formula & system & functional & remark & result \\
\hline
initially pristine α-Al$_2$O$_3$(0001) with HF adsorbed at 7.3 nm⁻² & reaction HF(g) → HF(surface, split or whole), surface unit cell of 1.37 nm² & RPBE//r²SCAN+rVV10 & not checked against measurements; a rebuilt layer, which a real surface needn't reach & mean reaction energy (from 5.1 per nm² up to this coverage) -1.32 eV \\
Pd(111) + 11.4 Br/nm² (adsorbed on the bare surface) & reaction Br(g) → Br(surface), surface unit cell of 0.79 nm² & RPBE//r²SCAN+rVV10 & r2SCAN+rVV10 missed its lab check; a rebuilt layer, which a real surface needn't reach; its electronic state is in doubt; r2SCAN+rVV10's magnetism here may be an artefact & mean reaction energy (from zero up to this coverage) -1.75 eV \\
Rh(111) + 12.1 S/nm² (adsorbed on the bare surface) & reaction 1/2 S2(g) → S(surface), surface unit cell of 0.75 nm² & RPBE//r²SCAN+rVV10 & r2SCAN+rVV10 missed its lab check; a rebuilt layer, which a real surface needn't reach; r2SCAN+rVV10's magnetism here may be an artefact & mean reaction energy (from zero up to this coverage) -1.53 eV; mean reaction energy (from 8.0 per nm² up to this coverage) -0.73 eV \\
4H-SiC(0001), with one H on each top Si atom, after replacing 3.1 H per nm² by Cl & reaction H(surface) + 1/2 Cl2(g) → Cl(surface) + 1/2 H2(g), 0.98 nm² cell & HSE06//r²SCAN+rVV10 & r2SCAN+rVV10 missed its lab check on metals; on the hexagonally stacked one of this polytype's two terraces & mean reaction energy (from zero up to this coverage) -1.70 eV \\